r2SCAN+rVV10 gives cubic MnK2Br6 (space group Fm-3m) a total magnetic moment per atom of 0.00 μB per atom.
r2SCAN+U predicts that monoclinic VCuKF7 (space group C2/c) has a total magnetic moment per atom of 0.00 μB per atom.